Calculated properties

| crystal | symmetry | system | functional | remark | result |
|---|---|---|---|---|---|
| Al(CH₃)₂ + RuCl₂(CO)₃ → Al(CH₃)₂Cl + RuCl(CO)₃ reaction with all species adsorbed on Al-terminated RuAl(100) | - | - | harmonic transition-state theory on RPBE//rev-vdW-DF2 | close to its periodic image, so may depend on the cell's size; no saddle, as the path falls straight to the products | log10 of the forward rate constant in s⁻¹ (200 °C, per site at unit coverages) 11.1; log10 of the forward rate constant in s⁻¹ (300 °C, per site at unit coverages) 11.3; log10 of the forward rate constant in s⁻¹ (400 °C, per site at unit coverages) 11.4; log10 of the backward rate constant in s⁻¹ (300 °C, per site at unit coverages) 4.8 |
| Si₀.₅Ge₀.₅(100)-(2×1) with H-capped dimers (one H per dimer atom) and adsorbed Mo(CO)₆ | - | molecular adsorption, coverage 0.82 nm⁻² | HSE06-D3//r²SCAN+rVV10 | not checked against measurements; one random arrangement of the alloy | adsorption energy (negative if bound) -0.57 eV |
| a-InZnO (In:Zn = 1:1) | - | H atom (neighbours Zn at 1.68 Å (which has 4 O), In at 1.79 Å (4 O); nearest O at 2.44 and 2.51 Å) at interstitial H (charge -1; as H on metal; nearest metals Zn at 1.7 Å, In at 1.8 Å, Zn at 2.7 Å, Zn at 2.8 Å and Zn at 2.8 Å) | HSE06 on r²SCAN geometries | such values missed their lab check, which had only other elements; a learned potential made the glass; usually not the lowest form at this charge | quadrupole coupling C_Q of ²H 0.097 MHz; field-gradient asymmetry η 0.07 |
| tantalum nitride (TaN) | P6̄m2, #187 | WC prototype, [21̄1̄0] compression, all other stresses zero | r2SCAN | - | lowest phonon frequency (over a small supercell's wavevectors without the translations, negative if imaginary, at 16% compressive strain) 3.94 THz; lowest phonon frequency (over a small supercell's wavevectors without the translations, negative if imaginary, at 20% compressive strain) 3.53 THz |
| diamond cubic Si | Fd-3m | In migration by the vacancy mechanism, path: the lowest for long-range travel, on Si's site, paired with a vacancy of Si, charge 0 | HSE06 | - | migration barrier 2.38 eV |
| H₂SO₄ attack on a Ge(OH)₃-OGe(OH)₃ cluster representing GeO₂ with Ge–O bond rupture in aqueous medium | - | 3 extra explicit H2O, [preassociated etchant] = 1 M, associative mechanism | LC-ωPBE-D3(BJ)/SMD//B3LYP-D4 | this method missed its lab check | Gibbs energy of the reactant complex relative to the separated reactants (25 °C) 8.8 kJ/mol; Gibbs energy of the first transition state relative to the separated reactants (Ge-O forms and H transfer, 25 °C) 27.8 kJ/mol; Gibbs energy of the first intermediate relative to the separated reactants (adduct, 25 °C) 10.3 kJ/mol; Gibbs energy of the second intermediate relative to the separated reactants (adduct, 25 °C) 35.7 kJ/mol; Gibbs energy of the third intermediate relative to the separated reactants (adduct, 25 °C) 39.5 kJ/mol; Gibbs energy of the product complex relative to the separated reactants (25 °C) 21.1 kJ/mol |
| amorphous SiO2 with 4.1 OH per nm² | - | reaction O-H* + HfCl4 → O-HfCl3* + HCl at a full inhibitor layer of butyl(dimethylamino)dimethylsilane (bound by SiMe2(nBu)(NMe2) + H* → SiC6H15* + C2H7N; 2.1 per nm²), 1.45 nm² cell, gas at 10 Pa | transition-state theory on HSE06-D3(BJ)//r²SCAN+rVV10 | not checked against measurements; an unconfirmed saddle; one patch of a glass that a learned potential made; the separated products may be too high; the slab has a lower form; with estimated vibrations | log10 of the net rate per site in s⁻¹, ignoring competing reactions (150 °C) 0.1; log10 of the net rate per site in s⁻¹, ignoring competing reactions (250 °C) 0.0; log10 of the net rate per site in s⁻¹, ignoring competing reactions (350 °C) 0.0 |
| polar Pca2₁ phase of HfO₂ with 3.12 cat.% Cd and compensating vacancies on 1.56% of O sites | - | zero external stress, one Hf₃₁CdO₆₃ SQS supercell, one domain, index 1 for the long axis and 3 for the polar axis, pointing along P relative to fluorite | LDA | not checked against measurements | elastic constant C11 413 GPa; elastic constant C22 398 GPa; elastic constant C33 393 GPa; elastic constant C23 137 GPa; elastic constant C13 136 GPa; elastic constant C12 167 GPa |
| isolated neutral Mg–Y atom pair | - | lowest state found, V(r)/(Z_1Z_2e²/4πε_0r) | scalar-relativistic r²SCAN | not checked against measurements | screening function (1.8 Å apart) 0.00173; screening function (2 Å apart) 0.00103; screening function (2.2 Å apart) 0.000561; screening function (2.4 Å apart) 0.000244; screening function (2.6 Å apart) 4.46e-05; screening function (2.8 Å apart) -6.06e-05 |
| Mn at the Σ5 (210)[001] symmetric tilt grain boundary in fcc Cu | - | substituting for Cu, 7.0 solute atoms per nm² | LDA + Landauer transport | the same calculation in r2SCAN missed its lab check on pure metals' clean boundaries; what a magnetic solute adds depends strongly on the functional; may not be converged | specific resistance of one spin channel alone (spin up) 0.435 fΩ m²; specific resistance of one spin channel alone (spin down) 1.10 fΩ m² |
| AlN in the NaCl (B1) structure containing 16.7% calcium and 16.7% hafnium on the metal sites | - | fully relaxed, single Al₃₂Ca₈Hf₈N₄₈ SQS | r²SCAN+rVV10 | - | effective coordination number of N 4.9; mean bond length of N 2.081 Å |
| gaseous In(C5Me5)Me⁺ | - | singlet, cation of: methyl(pentamethylcyclopentadienyl)indium | ωB97X-D3(BJ) | - | Hirshfeld charge on the In atom 0.67 e; Hirshfeld charge on the pentamethylcyclopentadienyl ligand 0.32 e; Hirshfeld charge on the methyl ligand 0.02 e |
| an O vacancy in amorphous InGaZnO4 (cooled at 3 K/ps) | - | mean over 3 sites with 3 In around the O site | HSE06 | a learned potential made the glass; not checked against measurements | lowest single-hop barrier (charge +2, the vacancy moves) 0.40 eV |
| AlHCl(a) → AlCl(a) + H(a) on the Ir(111) facet | - | - | harmonic transition-state theory on rev-vdW-DF2 | this method missed its lab check on barriers | log10 of the backward rate constant in s⁻¹ (300 °C, per site at unit coverages) 12.7 |
| Langmuir–Hinshelwood reaction between Al(CH₃CH(CH₂)CH₃)3* and Ti(CH₃)Cl₃* giving Al(CH₃CH(CH₂)CH₃)3Cl* and Ti(CH₃)Cl₂* on an Al-terminated γ-TiAl(110) slab | - | - | optB88-vdW//rev-vdW-DF2 | this method puts whole depositions too far uphill | reaction energy (each species adsorbed separately) 0.11 eV |
| Cr(CO)₆ on unpassivated, bare Mo(110) | - | molecular adsorption, coverage 0.89 nm⁻² | r²SCAN+rVV10 | this method missed its lab check | adsorption energy (negative if bound) -4.93 eV |
| Lu6Ni2Ga | Immm | r2SCAN structure, axes a < b < c | r2SCAN | - | ballistic conductance per area (across the (001) plane) 0.185 ×10¹⁵ S/m²; ballistic conductance per area (across the (100) plane) 0.274 ×10¹⁵ S/m²; ballistic conductance per area (across the (010) plane) 0.213 ×10¹⁵ S/m²; ballistic conductance per area (across the (110) plane) 0.247 ×10¹⁵ S/m²; ballistic conductance per area (across the (101) plane) 0.240 ×10¹⁵ S/m²; ballistic conductance per area (across the (011) plane) 0.203 ×10¹⁵ S/m² |
| clean CoSi₂(111) surface with Si-Co-Si trilayer termination | - | inhibitor layer of butanethiol (bound by BuSH → C4H9S* + H*), cell footprint 1.10 nm² | optB88-vdW//r²SCAN+rVV10 | r2SCAN+rVV10 missed its lab check on layers' densities and losses | reaction energy per added molecule (from 0 to 0.9 per nm²) -2.02 eV; reaction energy per added molecule (from 0.9 to 1.8 per nm²) -2.08 eV; reaction energy per added molecule (from 1.8 to 2.7 per nm²) -1.95 eV; reaction energy per added molecule (from 2.7 to 3.6 per nm²) -1.47 eV; reaction energy per added molecule (from 3.6 to 4.6 per nm²) -1.19 eV |
| H2S adsorbed on TiN(111), with a full layer of O in the places of the next N, and H on one O in three | - | coverage 1.08 per nm², intact | r²SCAN+rVV10 | an idealized termination | deformation energy of the surface 0.03 eV; deformation energy of the adsorbate 0.01 eV; interaction energy of the deformed adsorbate and surface -0.54 eV; nonlocal dispersion term of the adsorption energy -0.15 eV; zero-point energy change on adsorption 0.06 eV; highest harmonic wavenumber of the adsorbate 2604 cm-1 |
| gas-phase reaction RuO4 + SiF(OH)(OSiH3)2 → RuO3(OSiF(OSiH3)2)(OH) | - | second reactant: a molecular model of a silanol beside a fluoride; surface modeled: silica | PW6B95-D3(BJ)//ωB97X-D3(BJ) | not checked against measurements | activation enthalpy at 298 K (from separated reactants, singlet path) 114.6 kJ/mol |
| Heusler MgNi₂Sn | - | - | r²SCAN with spin–orbit coupling + Boltzmann transport | the same calculation in r2SCAN missed its lab check | electron mean free path at 295 K, as ρλ over the phonon-limited resistivity 9.49 nm; current-weighted electron mean free path at 295 K 13.2 nm |
| ScAl7N8 | Cm | interstitial Mo, an ordered alloy | DD-RSH-CAM | - | distance from the Mo atom to its nearest neighbour, N (charge +5) 1.80 Å; distance from the Mo atom to its nearest neighbour, N (charge +3) 2.11 Å; distance from the Mo atom to its nearest neighbour, N (charge +2) 2.14 Å; distance from the Mo atom to its nearest neighbour, N (charge +1) 2.26 Å; distance from the Mo atom to its nearest neighbour, N (charge 0) 2.21 Å |
| the reaction Ru(C2H5)Cp(CO)2(g) + 19/2 O2(g) → Ru(s) + 7 CO2(g) + 2 CO(g) + 5 H2O(g) | - | - | RPBE//rev-vdW-DF2 | this method missed its lab check, putting depositions too far uphill | electronic reaction energy -37.39 eV; reaction free energy with each gas at 1 bar (200 °C) -39.42 eV; reaction free energy with each gas at 1 bar (300 °C) -39.87 eV; reaction free energy with each gas at 1 bar (400 °C) -40.31 eV |
| a-TiO₂ (4.1 OH/nm²) | - | bis(ethylcyclopentadienyl)ruthenium adsorbed on a full inhibitor layer of acetylacetone (enol) (bound by Hacac + OH* → C5H7O2* + H2O; 2.0 per nm²), less one molecule per cell,, cell footprint 1.46 nm² | transition-state theory on rev-vdW-DF2//r²SCAN+rVV10 | not checked against measurements; one patch of a glass that a learned potential made; with estimated vibrations | Arrhenius activation energy of molecular desorption (250 °C) 0.75 eV; log10 of the rate constant of molecular desorption in s⁻¹ (150 °C) 9.3; log10 of the rate constant of molecular desorption in s⁻¹ (250 °C) 11.0; log10 of the rate constant of molecular desorption in s⁻¹ (350 °C) 12.2 |